Compound	Symmetry	Case	Theory	Remark	Total spin magnetic moment of the cell [μ_B]	Largest local spin magnetic moment μ_spin [μ_B]
Ag1 Ba1 Cr1 Te3	P21/m, No. 11	Rb on the Ba site, sublattice concentration 1/4	r2SCAN meta-GGA	doubtful: the moment doesn't fit the electron count, so bands are partly filled on this k-mesh	11.62	3.380
Mg3Zn4S7	Cm	neutral Mg vacancy (site 1 of 3), 42-atom cell	DFT (PBEsol)	doubtful: the moment doesn't fit the electron count, so bands are partly filled on this k-mesh	1.243	0.175